Calculated properties

Within r²SCAN, the (2 0 1) facet of SrAg4Cd (space group No. 65) is found to have a work function φ of 3.5 eV. The (4 0 1) facet of monoclinic diarsenic tritelluride was studied in r²SCAN+D4, where its surface energy γ equals 0.2 J m⁻².